Computed values

## Y3Zn2Al7 (space group C2/m), Lu substituting for Y (16-fold site), 1 in 9
HSE06 results
density of states within about 0.4 eV of the Fermi energy: 0.292 states/eV per atom

## SrIrCoSi2 (space group I-4m2), (100) surface, 8.0 Å film
OFR2 results
work function Φ: 3.85 eV

## MoNi₂ (space group P6/mmm, #191), Fe-on-Ni substitution (Fe_Ni), 1 of 24 replaced
v2-sregTM results
density of states within about 0.4 eV of the Fermi energy: 0.966 states/eV per atom
spin polarization near the Fermi level: -11.22 %
net spin magnetization integrated over the cell: 4.25 μB
maximum spin magnetic moment on a single atom: 2.628 μB

## uranium diboride (UB₂) (space group P6/mmm, #191)
HISS results
density of states within about 0.4 eV of the Fermi energy: 0.380 states/eV per atom